Computed values

Crystal, Case, Method, "Distance from the Zn atom to its nearest neighbour, Se (charge +2) [Å]"
rock salt PbSe, Zn in an interstitial position (Zn_i), HSE, 2.49